First-principles data

Compound & System & Method & Lowest Wiberg bond order from Ta to the ligand's O & Highest Wiberg bond order from Ta to the ligand's O & Lowest Wiberg bond order from Ta to hydroxide & Highest Wiberg bond order from Ta to hydroxide & Wiberg bond order from Ta to water \\
\hline
aqueous [Ta(SO3)(OH)3(H2O)] & distorted octahedral, singlet, ligand bound by 2 O; ligand, in any protonation state: sulfite & ωB97M-V/SMD//B3LYP-D4 with no outer waters & 0.54 & 0.64 & 0.94 & 1.02 & 0.28 \\